Simulation summary

PBE run on TiSiC2 [R3m], neutral Ti vacancy, 28-atom cell finished: mean outward shift of the defect site's first shell of neighbours = 0.076 Å, largest shift of a host atom = 0.211 Å
PBEsol run on tetragonal HfNbO4 (hafnium niobium oxide) [P-4m2], Bi(Nb) defect, 1 in every 4 substituted finished: substitution energy = 1.5 eV
PET-OMat-S (machine-learned potential) run on FeGa2Te4 [P-42m], neutral Fe interstitial, 28-atom cell, from the pure elements (remark: not the ground state) finished: formation energy = 0.8 eV
PBEsol run on orthorhombic NiGe [Pnma], (100) surface, 8.0 Å film finished: mean distance to the nearest neighbour = 2.346 Å, distance between the film's outermost nuclei = 7.177 Å, shortest distance between two atoms = 2.309 Å
WC run on CsCl-type nickel monoaluminide(1 1 0), 16.2 Å thick film finished: density of states within about 0.2 eV of the Fermi level = 0.450 states/eV per atom
LDA run on rhombohedral NbSiC2 [R3m] finished: density of states within about 0.4 eV of the Fermi level = 0.414 states/eV per atom
LDA run on chalcopyrite copper indium sulfide(1 1 0) [I-42d], 3.9 Å thick film finished: ionization potential = 5.5 eV [experimental value: CuInS2 (I-42d): ionisation energy = 5.05 eV]
RPBE run on rhombohedral InAlO3 (indium aluminum oxide) [R32], V(Al)⁰ defect, 40-atom simulation cell finished: net spin moment of the cell = 3 μB, largest spin moment on one atom = 0.327 μB
PBE run on CsCl-type cobalt monosilicide, Ru(Co) defect, 1 in every 16 substituted finished: lattice constant a = 2.798 Å, mean distance from the doped site to its 8 nearest neighbours = 2.479 Å, change in volume per atom = 1.355 %
LDA run on YCoO3 [R-3c], (11-20) surface, 7.9 Å film finished: electron affinity = 5.4 eV
LDA run on monoclinic Ta2Nb4C3 (tantalum niobium carbide) [C2/m], (1 1 0) surface, 11.9 Å thick film finished: calculated band gap = 0.0 eV
PBEsol run on A15 Nb3Pb [Pm-3n], H(i)⁰ defect, 32-atom simulation cell finished: density of states within about 0.4 eV of the Fermi level = 1.066 states/eV per atom
PBEsol run on vacancy-ordered double perovskite rubidium hexachlorostannate, V(Rb)⁰ defect, 36-atom simulation cell finished: mean outward shift of the defect site's first shell of neighbours = 0.066 Å, largest shift of a host atom = 0.067 Å
PBE run on SiO2 [P6322], neutral Li interstitial, 36-atom cell, O-rich finished: formation energy = 1.7 eV
PET-OMAD-S (machine-learned potential) run on orthorhombic ordered WGe0.5Si1.5(0 1 0) [Amm2], 6.9 Å thick film finished: surface energy = 2.1 J/m²
PBEsol run on orthorhombic ordered Ga1.5Al0.5NAs [Cmm2], As(Ga)⁰ defect (site 1 of 2), 32-atom simulation cell finished: density of states within about 0.4 eV of the Fermi level = 0.099 states/eV per atom
PBE run on monoclinic Mn-Co-Bi compound MnCoBi4 [P2/m] finished: volume = 25 Å³ per atom
LDA run on MoReS2Se2 [Cm] finished: density of states within about 0.2 eV of the Fermi level = 0.429 states/eV per atom
HSE06 run on SrZrO3 [Pnma] finished: calculated smallest direct gap = 5.274 eV
PBEsol run on chalcopyrite copper gallium diselenide(1 1 0), 5.9 Å thick film finished: ionization potential = 5.3 eV
PBEsol run on cubic barium chloride [Fm-3m] finished: calculated widest gap near the Fermi level = 5.530 eV, calculated gap between filled and empty levels = 5.530 eV
MS2 run on Mg5ZnCdSe7 [Imm2] finished: mean electron effective mass = 0.37 electron masses
LDA run on BN [P-6m2], sheet, 4 layers finished: cleavage energy = 0.2 J/m²
rev-vdW-DF2 run on CdI2-type germanium diiodide finished: lattice constant a = 4.244 Å, lattice constant c = 6.902 Å, density = 5.036 g/cm³, mean distance to the nearest neighbour = 3.018 Å, mean spacing of the layers = 6.902 Å [experimental value: a = 4.249, c = 6.833 Å (hexagonal, single crystal)]